First-principles data

NaAu(SH)2 [C2, No. 5], window: 120 400 by r2SCAN => scattering efficiency of the strongest Raman line between 120 and 400 cm⁻¹ 476.5 10⁻⁹ per cm and steradian, scattering efficiency of all the Raman lines between 120 and 400 cm⁻¹, longitudinal ones aside 1209.8 10⁻⁹ per cm and steradian, share of the strongest Raman line between 120 and 400 cm⁻¹ in the spectrum's area 13 %, highest vibration at Γ, without the longitudinal shift 2486 cm⁻¹
KTh2V3O12 [I4_1/a, No. 88], window: 120 400 by r2SCAN => scattering efficiency of the strongest Raman line between 120 and 400 cm⁻¹ 252.3 10⁻⁹ per cm and steradian, scattering efficiency of all the Raman lines between 120 and 400 cm⁻¹, longitudinal ones aside 787.8 10⁻⁹ per cm and steradian, share of the strongest Raman line between 120 and 400 cm⁻¹ in the spectrum's area 15 %, highest vibration at Γ, without the longitudinal shift 925 cm⁻¹